DFT results

Crystal, Symmetry, Case, Theory, Remark, Result
Hg₃Mn₃Se₄Te₂, P3m1, -, MACE-MPA-0 (machine-learned potential), not the ground state, bulk modulus 39 GPa
AlB₃N₄, P4̄3m, -, LDA, -, computed band gap 3.50 eV
Cu₅SbTe₂, I4/mmm, lattice fixed to that of Ni₅SbTe₂, LDA, -, density of states within about 0.2 eV of the Fermi energy 0.336 states/eV per atom
Cu₃Ni, I4/mmm, -, LDA, -, cell volume per atom 10.6 Å3/atom
In3NbTe2, I4/mmm, -, MACE-MPA-0 (machine-learned potential), doubtful: it relaxed to a cell whose proportions differ from the given one's by over 8%, C44 7.72 GPa; polycrystalline Poisson's ratio ν (Hill average) 0.332; longitudinal wave speed c_L in a polycrystal 3.057 km s⁻¹; aggregate shear-wave velocity V_S 1.534 km s⁻¹; θ_D from the mean sound velocity 164.0 K
InGaAl₂P₂Sb₂, Pm, -, HISS+SOC, -, cell volume per atom 25.4 Å3/atom
GaAl₂BP₄, P3m1, -, DD-r2SCANH, -, computed band gap 1.59 eV
MgHgZnSe3, Cm, -, PBEsol, -, aggregate shear-wave velocity V_S 1.769 km s⁻¹; θ_D from the mean sound velocity 200.8 K
SrAlPt₂Sn, I4̄m2, -, GAM, -, density of states within about 0.2 eV of the Fermi energy 0.493 states/eV per atom
BaSrPCl, R3m, -, GLLB-SC, -, computed band gap 3.23 eV
CaLa₂Se₃, P3̄m1, -, LDA, -, density of states within about 0.2 eV of the Fermi energy 0.455 states/eV per atom
Ir₂CuZn, P4mm, -, PBEsol, doubtful: it relaxed to a cell whose proportions differ from the given one's by over 8%, density of states within about 0.4 eV of the Fermi energy 0.719 states/eV per atom